Compound  System  Functional  Remark  Shortest Si-C bond distance [angstrom]  d_max(Si–C) [angstrom]  Bond length between surface Si and adsorbate O [angstrom]
clean 4H-SiC(112̄0) surface  surface Si atom (bonded to 3 C, and to O of the adsorbate; level with the adsorbate-free surface's top heavy atom) beside reacted MeOH (split into CH3O (on Si) and H (on C)), θ = 0.93 nm⁻²  r2SCAN+rVV10  other products may be lower  1.82  1.95  1.65